Computed values

| crystal | space group | system | method | result | expt. |
|---|---|---|---|---|---|
| P₂O₅ | C2 | - | r2SCAN meta-GGA | formation energy -2.08 eV atom⁻¹ | P4O10 (phase not stated): formation enthalpy -2984 kJ/mol (298 K, relative to white P) |
| Au₂Ir₂Te₅ | R3̄m | - | r2SCAN+rVV10 | atomic volume 23.3 Å³/atom | - |
| Mg₂CoWO₆ | C2/m | - | r2SCAN+U | theoretical bandgap 2.36 eV | - |
| Sr4GeTe2 | I-42d | - | r2SCAN+rVV10 | total magnetic moment per atom 0.00 Bohr magnetons per atom | - |
| YAu₃O₃ | P6₃/mmc | - | r2SCAN meta-GGA | D_calc 10.60 g cm⁻³; formation energy ΔE_cp relative to the most competing phases 301 meV/atom; cohesion energy 4.46 eV atom⁻¹ | - |
| AlNbIrTe₅ | P1̄ | - | r2SCAN+rVV10 | formation energy -0.29 eV atom⁻¹ | - |
| FeTiO₃F | Cc | - | r2SCAN+U | bulk modulus B 177 GPa | - |
| VBi | Cmcm | - | r2SCAN+rVV10 | formation energy 0.02 eV atom⁻¹ | - |
| Rb₃Cu₂O₅(0 4 1) surface | Cmcm | - | r2SCAN meta-GGA | surface energy γ 0.22 J/m^2 | - |
| NiPd₆Se₄ | P2₁ | - | a learned potential, on a structure that the potential relaxed and DFT didn't | volume after relaxation with a machine-learning interatomic potential instead of DFT 16.46 Å³/atom; ΔE_f with both energy and relaxation from an ML potential instead of DFT -0.291 eV atom⁻¹; ML-potential decomposition energy (negative if stable, structure relaxed by the potential and not by DFT) 27 meV/atom | - |
| CsBa2Be2(BC4O12)(CO3)2 | I-42d | - | HSE06 hybrid DFT | E (HSE06) 59 GPa; shear modulus μ 23 GPa; elastic bulk modulus 47 GPa; minimum shear modulus 10.6 GPa; minimum linear compressibility normalized by volumetric compressibility (β_min/β_V) 0.30 % | - |
| Si4C4HCl | P3m1 | - | r2SCAN meta-GGA | formation energy -0.39 eV atom⁻¹ | - |
| ScAg₂Sn | Cmcm | - | r2SCAN meta-GGA | atomic volume 20.5 Å³/atom | - |
| W4B | Pmmn | - | r2SCAN meta-GGA | atomic volume 13.7 Å³/atom | - |
| Tl2PoTe3 | R-3m | start: HSE06 | G₀W₀@HSE06 with spin-orbit coupling | lasting inversion energy E_inv at the G_0W_0 level 0.00 eV | - |
| Ag₃Mn(NO₃)F₆ | P1 | - | r2SCAN meta-GGA | formation energy -1.44 eV atom⁻¹ | - |
| BiOF | P4₁22 | - | r2SCAN meta-GGA | optical dielectric constant calculated with r2SCAN 3.37 | - |
| CaAl₂C₂ | P3̄m1 | - | r2SCAN meta-GGA | total magnetic moment per atom 0.00 Bohr magnetons per atom | - |
| CoRh2Be | P4/mmm | - | r2SCAN meta-GGA | atomic volume 11.6 Å³/atom | - |
| LuNi₃H | Pm3̄m | double counting: fixed, bands: r2scan, kelvin: 600 | r2SCAN+DMFT at 600 K with a fixed double counting, paramagnetic | band gap of the paramagnetic state from DMFT 0.0 eV; DMFT mass enhancement 1/Z 1.13; DMFT Sommerfeld coefficient per mole of formula units 4.2 mJ/(mol K²); DMFT long-time local moment along one axis in the paramagnetic state, maximum over sites 0.02 Bohr magnetons; largest DMFT instantaneous on-site magnetic moment (z component) 0.96 Bohr magnetons | - |
| SrTi₃Au₅ | Cmcm | - | r2SCAN meta-GGA | formation energy -0.38 eV atom⁻¹ | - |
| Al₃MoO₆ | R3̄ | - | r2SCAN+U | bulk modulus B 237 GPa | - |
| FeInIrS₅ | P3m1 | - | r2SCAN+rVV10 | theoretical bandgap 0.00 eV | - |
| Fe₇O₁₁ | C2/c | - | r2SCAN+U | bulk modulus B 200 GPa | - |